DFT results

Q: What does r²SCAN+rVV10 with HSE06 band edges give for P21/c BaO2H2(001) on P-3m1 CaMg2Sb2(0001), fit 2?
A: The valence offset (film less substrate) is -4.23 eV and the conduction offset (film less substrate) is 1.08 eV.

Q: What does r²SCAN+rVV10 give for NiSi$_2$(111) on top of TiO$_2$(100) (P4$_2$/mnm), fit 4 (remark: this method failed a lab check: work of separation)?
A: The work of separation is 1.08 J/m².

Q: What does r²SCAN+rVV10 give for Zr$_2$Ni(101) on top of NiSb$_2$(010)?
A: The work of separation is 3.00 J/m², the shortest distance across is 2.52 Å and the contact potential is -1.11 eV.

Task: estimate the r²SCAN+rVV10 with HSE06 band edges result for BaSe(100) on a Na$_2$Se(110) substrate.
Answer: valence offset (film less substrate) 0.0666 eV and conduction offset (film less substrate) -0.213 eV